| Crystal | Symmetry | System | lab value | Functional | Remark | Result |
|---|---|---|---|---|---|---|
| Sr4SSe3 | P4/mmm | - | - | r2SCAN | - | formation enthalpy -2.39 eV atom⁻¹ |
| SnAgLa | P63mc | - | - | PBEsol+SOC | - | electronic DOS in a window of about ±0.2 eV centered on the Fermi energy 0.188 states/eV per atom |
| iron platinum | Pmma | - | FePt (P4/mmm): band gap 0 eV (metallic, no gap) | HSE06 | - | theoretical band gap 0.00 eV |
| Ni2Ti | Fd-3m | - | - | HSEsol | - | atomic volume 11.8 Å3/atom |
| GaIn3NSb3 | R3m | - | - | PET-MAD-S 1.6 (machine-learned potential) | - | bulk elastic modulus 51 GPa |
| Ga3AsSb2 | P-4m2 | - | - | r2SCAN+rVV10 | - | theoretical lowest direct band-gap energy E_dir 0.249 eV |
| ordered In0.5Ga0.5S0.25Se0.75 | Pm | -3% (001) biaxial strain | - | r2SCAN+D3(BJ) | - | softest optical mode frequency at q = 0 (negative if unstable) 48.58 cm⁻¹ |
| Sn2Ir | Fm-3m | - | - | mBEEF | - | electronic DOS in a window of about ±0.2 eV centered on the Fermi energy 0.400 states/eV per atom; mean magnitude of the group velocity on the Fermi surface 8.083 10⁵ m/s |
| Sn2YIn | P4/mmm | - | - | SCAN | - | atomic volume 25.1 Å3/atom |
| Y6SbO12 | R-3 | - | - | PBEsol | - | elastic stiffness constant C33 272.9 GPa; elastic stiffness constant C44 59.10 GPa; ν_VRH 0.318; longitudinal wave speed cL in a polycrystal 6.638 km s⁻¹; transverse elastic wave velocity in the polycrystal 3.428 km s⁻¹; elastic Debye temperature θD 481.4 K |
| Br2ICl | C2/m | - | - | HSE06+D3 | - | lattice parameter along the a axis 17.10 Å; unit-cell edge length b 7.150 Å; lattice constant c 5.070 Å; theoretical density 3.616 g/cc; average nearest-neighbour interatomic distance 2.503 Å; conventional-cell β 107.3 deg |
| HfTa2Al4 | I4/mmm | - | - | HSE06 | - | elastic stiffness constant C44 93.92 GPa; ν_VRH 0.223; longitudinal wave speed cL in a polycrystal 5.616 km s⁻¹; transverse elastic wave velocity in the polycrystal 3.353 km s⁻¹; elastic Debye temperature θD 427.4 K |
| ordered AgGaS1.5Se0.5 | R3m | - | - | r2SCAN+D3(BJ) | - | theoretical band gap 0.00 eV |
| hexagonal Sb2Te | - | +1.5% (10-10) biaxial strain | - | r2SCAN+D3(BJ) | - | softest optical mode frequency at q = 0 (negative if unstable) 21.58 cm⁻¹ |
| L12 SnNi3 | - | +3% (001) biaxial strain | - | HSE12 | - | softest optical mode frequency at q = 0 (negative if unstable) 121.4 cm⁻¹ |
| ZrIn2F6 | C2/m | ε_[100] = +1%, uniaxial | - | HSE06 | - | theoretical band gap 3.50 eV |
| Ti4S5O | C2 | - | - | r2SCAN | doubtful: the cell and its end members may not have kept one structure | mixing energy relative to Ti2O3 and Ti2S3 in the Immm structure 100.4 meV/atom |
| TiSn2Se6 | C2/m | -3% biaxial strain in the (001) plane | - | rVV10 | - | softest optical mode frequency at q = 0 (negative if unstable) 32.50 cm⁻¹ |
| ordered LaW2Si0.5Ge1.5C | I4mm | ε_[110] = -0.8%, uniaxial | - | PBEsol | - | electronic DOS in a window of about ±0.4 eV centered on the Fermi energy 0.458 states/eV per atom; E_strain 1.326 meV/atom; uniaxial stress (+ tensile, − compressive) -3.191 GPa |
| CrZr4 | R-3m | - | - | r2SCAN | doubtful: two programs disagree under PBEsol | theoretical density 6.731 g/cc |
| Ga2S2Se | Imm2 | - | - | r2SCAN | - | elastic Debye temperature θD 263.2 K |
| AgAl4 | R-3m | on the lattice of CoAl4 | - | r2SCAN+rVV10 | - | electronic DOS in a window of about ±0.2 eV centered on the Fermi energy 0.293 states/eV per atom |
| ordered CsPbI1.5ClBr0.5 | Amm2 | - | - | HSE06 | - | theoretical band gap 2.24 eV |
| Hf2VS3Se3 | P3m1 | - | - | PBEsol | - | total magnetic moment per atom 0.12 Bohr magnetons per atom |